Computed values

We ran PET-OMAD-S (machine-learned potential) on SnPb<sub>4</sub>S<sub>4</sub>Te (I4mm) (remark: without LO-TO splitting) and found that its top optical phonon is 236 cm⁻¹.
When Sc4Cu3Pd (Cmmm) is calculated with PET-OMat-S (machine-learned potential) (remark: without LO-TO splitting), the top optical phonon is 246 cm⁻¹.